DFT results

* amorphous InGaZnO4 (cooled at 3 K/ps), O atom (bonded to 1 In, 1 Ga and 2 Zn; 3.85 Å from the defect) at interstitial H (charge -1; as H on metal; nearest metals Zn at 1.6 Å, Ga at 2.0 Å, Zn at 2.2 Å, Zn at 2.8 Å and Ga at 2.9 Å): HSE06 on r2SCAN geometries (remark: such values missed their lab check; a learned potential made the glass; usually not the lowest form at this charge) quadrupole coupling C_Q of ¹⁷O -2.55 MHz